Simulation summary

With LAK on r2SCAN geometries, we obtain for an O atom (bonded to 2 Ga and 1 Zn; 2.72 Å from the defect) at interstitial H (charge +1; as a hydroxyl; nearest metals In at 2.4 Å, In at 2.6 Å, Ga at 2.9 Å, Ga at 3.0 Å and Zn at 3.2 Å) in low-density amorphous InGaZnO4 (5.24 g/cm³) (remark: such values missed their lab check; a learned potential made the glass) a quadrupole coupling C_Q of ¹⁷O of 4.99 MHz.